Relaxed structures from a DFT study of the step AlHMe2 → AlMe2* + H* on bare Mo(110)

They can include metastable forms, forms that only their symmetry keeps from distorting, and reference structures, such as a clean host or a free molecule. Many lattices were held, and may come from another functional. Learned potentials proposed many of the starting structures, and made any amorphous part.

A slab (1 Al, 2 C, 7 H and 64 Mo atoms), relaxed in r2SCAN+rVV10 with the first 32 atoms held:
74
Lattice="10.8912 0 0 -3.6304 10.2683 0 0 0 21" pbc="T T F"
Mo 0.908 1.284 4.75
Mo 3.63 1.284 4.75
Mo 6.353 1.284 4.75
Mo 9.076 1.284 4.75
Mo 0 3.851 4.75
Mo 2.723 3.851 4.75
Mo 5.446 3.851 4.75
Mo 8.168 3.851 4.75
Mo -0.908 6.418 4.75
Mo 1.815 6.418 4.75
Mo 4.538 6.418 4.75
Mo 7.261 6.418 4.75
Mo -1.815 8.985 4.75
Mo 0.908 8.985 4.75
Mo 3.63 8.985 4.75
Mo 6.353 8.985 4.75
Mo 0 0 6.973
Mo 2.723 0 6.973
Mo 5.446 0 6.973
Mo 8.168 0 6.973
Mo -0.908 2.567 6.973
Mo 1.815 2.567 6.973
Mo 4.538 2.567 6.973
Mo 7.261 2.567 6.973
Mo -1.815 5.134 6.973
Mo 0.908 5.134 6.973
Mo 3.63 5.134 6.973
Mo 6.353 5.134 6.973
Mo -2.723 7.701 6.973
Mo 0 7.701 6.973
Mo 2.723 7.701 6.973
Mo 5.446 7.701 6.973
Mo 0.897 1.273 9.184
Mo 3.629 1.281 9.2
Mo 6.33 1.3 9.216
Mo 9.066 1.281 9.19
Mo 2.743 3.829 9.205
Mo 8.164 3.849 9.202
Mo -0.002 3.853 9.202
Mo 5.445 3.853 9.198
Mo -0.903 6.414 9.209
Mo 1.81 6.423 9.204
Mo 4.546 6.442 9.17
Mo 7.26 6.415 9.204
Mo -1.81 8.984 9.204
Mo 0.912 8.982 9.206
Mo 3.631 8.986 9.195
Mo 6.359 8.989 9.199
Mo 0.014 0.002 11.309
Mo 8.175 0.007 11.315
Mo 1.8 2.525 11.319
Mo 7.277 2.582 11.309
Mo 9.962 2.581 11.34
Mo 6.354 5.142 11.34
Mo 3.67 5.181 11.271
Mo 9.058 5.154 11.326
Mo -0.004 7.684 11.335
Mo 2.715 7.687 11.34
Mo 5.433 7.699 11.31
Mo 8.165 7.704 11.335
Mo 1.817 10.242 11.303
Mo -0.913 10.258 11.327
Mo 0.902 5.139 11.386
Mo 4.539 2.565 11.537
H 0.548 3.398 12.467
H 5.419 1.877 13.413
Al 3.058 3.767 13.474
C 4.625 2.468 13.937
H 4.091 1.732 14.545
H 5.187 3.148 14.587
H 1.423 4.921 15.085
C 2.286 4.259 15.202
H 1.956 3.368 15.747
H 3.023 4.777 15.825

A slab (1 Al, 2 C, 7 H and 64 Mo atoms), relaxed in rev-vdW-DF2 with the first 32 atoms held:
74
Lattice="10.8912 0 0 -3.6304 10.2683 0 0 0 21" pbc="T T F"
Mo 0.908 1.284 4.75
Mo 3.63 1.284 4.75
Mo 6.353 1.284 4.75
Mo 9.076 1.284 4.75
Mo 0 3.851 4.75
Mo 2.723 3.851 4.75
Mo 5.446 3.851 4.75
Mo 8.168 3.851 4.75
Mo -0.908 6.418 4.75
Mo 1.815 6.418 4.75
Mo 4.538 6.418 4.75
Mo 7.261 6.418 4.75
Mo -1.815 8.985 4.75
Mo 0.908 8.985 4.75
Mo 3.63 8.985 4.75
Mo 6.353 8.985 4.75
Mo 0 0 6.973
Mo 2.723 0 6.973
Mo 5.446 0 6.973
Mo 8.168 0 6.973
Mo -0.908 2.567 6.973
Mo 1.815 2.567 6.973
Mo 4.538 2.567 6.973
Mo 7.261 2.567 6.973
Mo -1.815 5.134 6.973
Mo 0.908 5.134 6.973
Mo 3.63 5.134 6.973
Mo 6.353 5.134 6.973
Mo -2.723 7.701 6.973
Mo 0 7.701 6.973
Mo 2.723 7.701 6.973
Mo 5.446 7.701 6.973
Mo 0.897 1.273 9.18
Mo 3.629 1.283 9.196
Mo 6.329 1.3 9.212
Mo 9.066 1.281 9.186
Mo 2.743 3.829 9.203
Mo 8.164 3.849 9.198
Mo -0.002 3.853 9.198
Mo 5.444 3.852 9.195
Mo -0.903 6.415 9.204
Mo 1.811 6.422 9.199
Mo 4.546 6.442 9.166
Mo 7.26 6.413 9.2
Mo -1.81 8.985 9.2
Mo 0.911 8.982 9.202
Mo 3.632 8.986 9.192
Mo 6.36 8.988 9.197
Mo 0.012 0.004 11.305
Mo 8.175 0.007 11.308
Mo 1.806 2.525 11.314
Mo 7.277 2.585 11.302
Mo 9.961 2.581 11.334
Mo 6.355 5.144 11.335
Mo 3.667 5.18 11.268
Mo 9.057 5.153 11.321
Mo -0.004 7.685 11.33
Mo 2.717 7.686 11.333
Mo 5.434 7.699 11.307
Mo 8.166 7.703 11.329
Mo 1.813 10.242 11.295
Mo -0.914 10.258 11.324
Mo 0.896 5.142 11.373
Mo 4.541 2.564 11.524
H 0.55 3.396 12.469
H 5.45 1.862 13.394
Al 3.066 3.75 13.478
C 4.654 2.454 13.931
H 4.123 1.708 14.545
H 5.224 3.14 14.582
H 1.434 4.936 15.084
C 2.294 4.26 15.213
H 1.95 3.366 15.761
H 3.043 4.774 15.839

A slab (1 Al, 2 C, 7 H and 64 Mo atoms), relaxed in PBEsol with the first 32 atoms held:
74
Lattice="10.8912 0 0 -3.6304 10.2683 0 0 0 21" pbc="T T F"
Mo 0.908 1.284 4.75
Mo 3.63 1.284 4.75
Mo 6.353 1.284 4.75
Mo 9.076 1.284 4.75
Mo 0 3.851 4.75
Mo 2.723 3.851 4.75
Mo 5.446 3.851 4.75
Mo 8.168 3.851 4.75
Mo -0.908 6.418 4.75
Mo 1.815 6.418 4.75
Mo 4.538 6.418 4.75
Mo 7.261 6.418 4.75
Mo -1.815 8.985 4.75
Mo 0.908 8.985 4.75
Mo 3.63 8.985 4.75
Mo 6.353 8.985 4.75
Mo 0 0 6.973
Mo 2.723 0 6.973
Mo 5.446 0 6.973
Mo 8.168 0 6.973
Mo -0.908 2.567 6.973
Mo 1.815 2.567 6.973
Mo 4.538 2.567 6.973
Mo 7.261 2.567 6.973
Mo -1.815 5.134 6.973
Mo 0.908 5.134 6.973
Mo 3.63 5.134 6.973
Mo 6.353 5.134 6.973
Mo -2.723 7.701 6.973
Mo 0 7.701 6.973
Mo 2.723 7.701 6.973
Mo 5.446 7.701 6.973
Mo 4.548 6.443 9.143
Mo 0.896 1.271 9.155
Mo 3.627 1.282 9.173
Mo 6.328 1.301 9.19
Mo 9.065 1.281 9.162
Mo 2.744 3.83 9.178
Mo 8.164 3.85 9.175
Mo -0.002 3.853 9.173
Mo 5.445 3.854 9.171
Mo -0.902 6.414 9.181
Mo 1.812 6.422 9.175
Mo 7.26 6.414 9.176
Mo -1.809 8.984 9.177
Mo 0.911 8.982 9.178
Mo 3.631 8.986 9.169
Mo 6.359 8.988 9.174
Mo 3.669 5.184 11.215
Mo 1.812 10.241 11.244
Mo 0.013 0.002 11.25
Mo 8.173 0.008 11.252
Mo 1.8 2.524 11.259
Mo 7.275 2.586 11.25
Mo 9.962 2.582 11.278
Mo 0.901 5.137 11.322
Mo 6.356 5.145 11.281
Mo 9.06 5.152 11.267
Mo -2.723 7.702 11.273
Mo -0.004 7.685 11.274
Mo 2.716 7.687 11.278
Mo 5.435 7.699 11.251
Mo -0.915 10.256 11.27
Mo 4.54 2.566 11.472
H 0.548 3.405 12.394
H 5.452 1.871 13.269
Al 3.041 3.745 13.399
C 4.646 2.461 13.819
H 4.129 1.704 14.434
H 5.217 3.147 14.469
H 1.457 4.909 15.052
C 2.325 4.238 15.157
H 2.003 3.339 15.712
H 3.091 4.756 15.759
